Calculated properties

Formula & System & Functional & z(P) − z(top atoms of clean surface) [angstrom] & d_min(P–Al) [angstrom] & d_min(P–Ni) [angstrom] & q_Bader(P) [e] \\
\hline
surface-bound P atom on the Al-terminated NiAl(100) slab & phosphorus coverage of 1.5 nm⁻², most stable position & rev-vdW-DF2 & 1.42 & 2.48 & 2.84 & -1.80 \\